Computed values

1. TlBiS2 (R-3m): PBE lowest optical phonon frequency at Γ (imaginary shown as negative) 37.35 cm⁻¹